Calculated properties

| formula | space group | system | functional | remark | result |
|---|---|---|---|---|---|
| orthorhombic Al5N3O3 | Pmm2 | fluorine atom occupying an oxygen lattice site (FO) (2-fold site), on 1 of 12 sublattice sites | DFT-LDA | doubtful: it includes the strain energy of another functional's geometry | substitution energy E_sub 1.61 eV |
| InTe | Fm-3m | Bi substituting for In, 1 in 16 | MS-PBEl | doubtful: it includes the strain energy of another functional's geometry | substitution energy E_sub 0.42 eV |
| monoclinic NbTi2SnS8 | C2 | atomically thin sheet, 3 monolayers | rev-vdW-DF2 | - | electron work function 5.89 eV |
| hexagonal CaHgO2 | P6_3/mmc | (11-20)-oriented surface, 3.6 Å slab | GGA-PBEsol | - | specific surface energy 0.50 J/m^2 |
| KMnO4 | - | (001) slab, ~11 Å thick, outermost O replaced by S | HISS | - | calculated Eg^dir 1.729 eV |
| tetragonal CsIF | I4/mmm | - | r²SCAN+SOC | - | hole effective mass (harmonic mean over directions) 1.698 m0 |
| Au2Ag | Pnma | (100) surface, 8.7 Å film | vdW-DF-C09 | doubtful: the k-mesh, or the interpolation on it, may be too coarse | electron work function 4.67 eV |
| monoclinic VPtSe3Te | Pm | atomically thin sheet, 2 monolayers | r2SCAN meta-GGA | - | net magnetization 0.17 μB per atom |
| tetragonal ScZrS | P4/nmm | (100)-oriented surface, 7.2 Å slab | GGA-PBEsol | - | average DOS within approximately ±0.2 eV of the Fermi level 1.238 states/eV per atom |
| tetragonal BaSrBiF2 | I4mm | (100)-oriented surface, 6.2 Å slab | HSE06 hybrid DFT | - | electron work function 2.71 eV |
| Mg4ScRh5 | P4/mmm | Ca substituting for Mg (next to 5 Mg, 8 Rh and 1 Sc), 1 in 16 | r2SCAN meta-GGA | - | lattice parameter along the a axis 3.143 Å; unit-cell parameter c 15.54 Å; doped-site bond distance d_avg, averaged over the 14 nearest neighbours 2.955 Å; relative change in volume per atom 1.530 % |
| tetragonal Co3Pt5 | P4/mmm | (110)-oriented surface, 5.7 Å slab | HSE06 hybrid DFT | doubtful: it includes the strain energy of another functional's geometry | specific surface energy 2.03 J/m^2 |
| rhombohedral Zr6Fe7 | R-3m | (10-11)-oriented surface, 4.2 Å slab | PBEsol+SOC | - | average DOS within approximately ±0.2 eV of the Fermi level 1.378 states/eV per atom; maximum local spin moment 2.302 μB; maximum absolute m_orb over all atomic sites 0.061 μB |
| monoclinic Cs4PdPtNi2H12 | C2/m | - | r2SCAN meta-GGA | - | mean atomic volume 16.9 Å³/atom |
| Co3PdNi2 | P-6m2 | (11-20) surface, 3.8 Å film | r2SCAN meta-GGA | - | net magnetization 1.36 μB per atom |
| monoclinic W2Mo3S9Se | Cm | - | HISS+SOC | - | conduction-band effective mass 0.49 m0 |